Simulation summary

Within r2SCAN+rVV10, a freestanding (112)-oriented tetragonal Hf0.5Zr0.5O2 (P42/nmc) thin film with a thickness of 8 cation layers (Miller indices referred to a 3.6 × 3.6 × 5.2 Å cell, alternating Hf and Zr planes, 3 HCl adsorbed per 37 Å² cell on each surface) (remark: not checked against measurements; it may have no barrier to the lower form; sensitive to the arrangement of H; only metastable) is found to have a mean bond length of Cl bound to 1 cation (at the face with the lower vacuum level) of 2.52 Å, a mean Bader charge of Cl bound to 1 cation (at the face with the lower vacuum level) of -0.66 e, an average bond length d_avg of Cl coordinated to 2 metal atoms at the surface with lower E_vac of 2.63 Å, an average Bader charge of Cl bonded to 2 cations at the surface with the lower vacuum level of -0.69 e, an average bond length d_avg of O coordinated to 3 metal atoms at the surface with lower E_vac of 2.08 Å and an average Bader charge of O bonded to 3 cations at the surface with the lower vacuum level of -1.30 e.